Computed values

r²SCAN0 gives HfO₄Sn [Pnc2, #30] (remark: doubtful: it includes the strain energy of another functional's geometry) an alloy formation enthalpy from the Pbcn parent compounds SnO₂ and HfO₂ of 14.85 meV/atom.